Relaxed structures from a DFT study of the reaction Ni(acac)2* → Ni(acac)* + acac* on Ni/Si-terminated NiSi(111) precovered with 2.6 N(CH3)2 per nm²

They can include metastable forms and reference structures, such as a clean host or a free molecule. Learned potentials proposed many of the starting structures, and made any amorphous part.

A slab (C8H24N4Ni56Si64), relaxed in rev-vdW-DF2 with the first 68 atoms held:
156
Lattice="12.7812 0 0 -2.3901 12.0786 0 0 0 27.5" pbc="T T F"
Si 12.391 1.375 6
Si 5.402 4.395 6
Si 11.195 7.415 6
Si 4.207 10.434 6
Ni 7.761 0.351 6.214
Ni 0.773 3.371 6.214
Ni 6.566 6.391 6.214
Ni -0.422 9.41 6.214
Si 2.795 2.331 6.349
Si 8.588 5.351 6.349
Si 1.6 8.37 6.349
Si 7.393 11.39 6.349
Si 8.068 2.721 6.425
Si 1.08 5.741 6.425
Si 6.873 8.76 6.425
Si -0.115 11.78 6.425
Ni 10.09 1.681 6.56
Ni 3.102 4.701 6.56
Ni 8.895 7.721 6.56
Ni 1.907 10.74 6.56
Si 5.46 0.657 6.774
Si 11.253 3.677 6.774
Si 4.265 6.697 6.774
Si 10.058 9.716 6.774
Ni 4.741 2.824 7.511
Ni 10.534 5.844 7.511
Ni 3.546 8.863 7.511
Ni 9.339 11.883 7.511
Ni 1.213 1.257 7.78
Ni 7.007 4.277 7.78
Ni 0.018 7.296 7.78
Ni 5.811 10.316 7.78
Si 7.483 0.404 8.517
Si 0.494 3.424 8.517
Si 6.288 6.443 8.517
Si -0.701 9.463 8.517
Ni 8.646 2.4 8.731
Ni 1.658 5.42 8.731
Ni 7.451 8.439 8.731
Ni 0.463 11.459 8.731
Si 10.668 1.36 8.866
Si 3.16 1.75 8.942
Si 3.68 4.379 8.866
Si 8.953 4.77 8.942
Si 9.473 7.399 8.866
Si 1.965 7.789 8.942
Si 2.485 10.419 8.866
Si 7.758 10.809 8.942
Ni 5.182 0.71 9.077
Ni 10.975 3.73 9.077
Ni 3.987 6.749 9.077
Ni 9.78 9.769 9.077
Si 6.345 2.706 9.291
Si -0.643 5.725 9.291
Si 5.15 8.745 9.291
Si -1.838 11.765 9.291
Ni -0.167 1.853 10.028
Ni 5.627 4.873 10.028
Ni -1.362 7.892 10.028
Ni 4.432 10.912 10.028
Ni 9.087 0.286 10.296
Ni 2.099 3.305 10.296
Ni 7.892 6.325 10.296
Ni 0.903 9.345 10.296
Si 8.368 2.453 11.033
Si 1.38 5.472 11.033
Si 7.173 8.492 11.033
Si 0.185 11.512 11.033
Ni 3.719 1.439 11.246
Ni 8.337 10.48 11.206
Ni 9.52 4.457 11.251
Ni 2.542 7.482 11.272
Si 5.73 0.366 11.405
Si 11.541 3.374 11.439
Si 4.586 6.431 11.45
Si 10.346 9.419 11.422
Si 11.019 0.767 11.491
Si 4.036 3.812 11.452
Si 9.835 6.816 11.452
Si 2.853 9.829 11.468
Ni 6.052 2.739 11.568
Ni -0.927 5.744 11.562
Ni 4.882 8.773 11.567
Ni -2.13 11.789 11.568
Si 1.426 1.719 11.772
Si 7.218 4.754 11.763
Si 0.244 7.751 11.753
Si 6.048 10.765 11.772
Ni 7.684 0.868 12.514
Ni 0.699 3.911 12.632
Ni 6.518 6.932 12.645
Ni -0.501 9.947 12.585
Ni 2.934 5.353 12.829
Ni 8.732 8.354 12.837
Ni 1.752 11.39 12.847
Ni 9.917 2.308 12.862
Si 3.37 1.384 13.617
Si 9.174 4.386 13.629
Ni 10.322 6.471 13.647
Si 2.177 7.428 13.641
Si 8.02 10.396 13.595
Ni 11.474 0.43 13.722
Ni 4.531 3.461 13.662
Ni 3.286 9.518 13.704
Ni 1.035 1.603 13.944
Si 6.468 2.326 13.919
Ni 6.844 4.609 13.932
Si -0.542 5.382 13.912
Si 4.897 5.859 13.947
Ni -0.159 7.659 13.922
Ni 5.627 10.545 13.934
Si -1.749 11.409 13.941
Si 11.856 2.799 14.007
Si 10.669 8.848 13.973
Si 3.733 11.857 13.97
Si 9.231 0.421 14.248
Si 2.34 3.614 14.294
Si 8.123 6.604 14.303
Si 1.074 9.659 14.313
Si 4.882 8.236 14.606
N 2.219 3.824 16.019
H 1.282 5.71 15.953
N 8.1 6.86 16.032
H 7.801 8.95 15.995
N 0.866 9.96 16.014
H 1.646 11.915 15.977
N 4.979 8.235 16.348
H 3.361 2.102 16.437
H 0.185 8.001 16.401
H 8.351 4.809 16.474
H 4.872 10.336 16.506
H 5.126 6.136 16.559
C 8.273 8.178 16.619
C 1.512 4.91 16.67
H 9.347 8.437 16.742
C 1.18 11.21 16.68
C 8.509 5.793 16.937
C 0.357 8.952 16.929
C 2.775 2.866 16.963
H 0.563 4.568 17.13
C 4.872 9.445 17.149
H 0.267 11.683 17.09
H 9.58 5.881 17.214
C 4.979 7.039 17.171
H -0.607 9.265 17.377
H 1.978 2.359 17.539
H 2.14 5.342 17.473
H 1.885 11.041 17.517
H 7.805 8.21 17.619
H 3.444 3.38 17.678
H 4.019 6.94 17.717
H 3.935 9.44 17.74
H 1.076 8.774 17.753
H 7.912 5.831 17.866
H 5.788 7.077 17.924
H 5.718 9.527 17.857
